| Compound | Symmetry | System | Method | Remark | Result |
|---|---|---|---|---|---|
| Fe2MnRh6Ti3 | C2/m | - | r²SCAN | not the ground state | net magnetic moment 1.02 μB/atom |
| Zr3CdS | Cmcm | - | HSE06 | - | formation energy -0.80 eV/atom |
| Y2FeAu | P4/mmm | +1.5% biaxial strain in the (001) plane | LDA+SOC | - | density of states within about 0.2 eV of the Fermi level 0.782 states/eV per atom; largest spin moment on one atom 0.186 μB; largest orbital moment on one atom, in size 0.009 μB |
| SnGeSeTe | R3m | uniaxial [0001] strain of +1% | r²SCAN+rVV10 | - | computed smallest direct gap 0.461 eV |
| Fe2V3 | C2/m | - | r²SCAN | - | formation energy 0.08 eV/atom |
| half-Heusler CoTiAs | - | - | GGA-PBEsol | - | Poisson's ratio (Hill average) 0.272; longitudinal speed of sound in a polycrystal 6.611 km/s; transverse speed of sound in a polycrystal 3.700 km/s; elastic Debye temperature 506.9 K |
| Sn4Au3Co | P-3m1 | - | MACE-MPA-0 (machine-learned potential) | - | elastic constant C44 27.11 GPa; Poisson's ratio (Hill average) 0.366; longitudinal speed of sound in a polycrystal 3.249 km/s; transverse speed of sound in a polycrystal 1.495 km/s; elastic Debye temperature 179.5 K |
| HgCd2MgTe4 | P3m1 | P3m1 chemical order, 30% hetero-pairs | r²SCAN | - | energy relative to the P3m1 order with 20% unlike pairs -0.570 meV/atom |
| Mo2As3 | C2/m | uniaxial [001] strain of +2% | rMS-RPBEl | - | computed band gap 0.00 eV |
| Hf3Ni4Zn2 | C2/m | - | vdW-DF2 | - | density of states within about 0.2 eV of the Fermi level 0.670 states/eV per atom |
| NaIn3Sb2Te2 | P-4m2 | - | r²SCAN | - | mean electron effective mass 0.07 m_e |
| MgHgZn2Te4 | Ama2 | - | GGA-PBEsol | - | formation energy -0.41 eV/atom |
| CS2 | Cmce | at 2 GPa | r²SCAN+D3(BJ) | - | enthalpy relative to the P42/mnm structure -23.09 meV/atom |
| C14H12O8S4 | P-1 | at 4.5 GPa | rVV10 | doubtful | hole mass (harmonic mean over directions) 2.647 m_e |
| Ni3CoGe2 | P4mm | biaxial ε∥ = +2.4%, (001) plane | LDA | - | computed band gap 0.00 eV |
| layered lithium nickel oxide | - | at 8 gigapascals | r²SCAN | - | change in volume -4.910 % |